Computed values

bare (100) face of TiN, reaction [C4H4N]* + MoO2Cl2 → Cl* + [C4H4N]MoO2Cl* at a full inhibitor layer of pyrrole (bound by pyrrole → C4H4N* + ½ H2; 3.9 per nm²), less one molecule per cell,, 1.78 nm² periodic slab, gas held at 10 Pa | transition-state theory on rev-vdW-DF2//r2SCAN+rVV10 (remark: not checked against measurements; from a constrained structure, not a true saddle; no saddle was found; with estimated vibrations) | log10 of the forward rate per site in s⁻¹, ignoring the reverse reaction (400 °C): 4.2